DFT results

Rb4ICl7 (Amm2) was studied in DFT (r2SCAN), where its average volume per atom equals 38 Å³ per atom. K2TlBr3 (Immm) was studied in hybrid DFT (HSE06), where its average volume per atom equals 38 Å³ per atom. Within DFT (PBEsol), L21 TaCo2Al is found to have an average volume per atom of 13 Å³ per atom. LiNbCoAl (F-43m) was studied in DFT (PBEsol), where its average volume per atom equals 13 Å³ per atom. CdSn5S6 (C2/m) was studied in DFT (PBEsol), where its average volume per atom equals 23 Å³ per atom. Lu2In4C3At6 (C2/m) was studied in r2SCAN+D3(BJ), where its average volume per atom equals 27 Å³ per atom. Ta2Cu3Ga (P2/m) was studied in DFT (r2SCAN), where its average volume per atom equals 14 Å³ per atom. Within r2SCAN+rVV10, Zr2Co2Cu (P4/mbm) is found to have an average volume per atom of 15 Å³ per atom.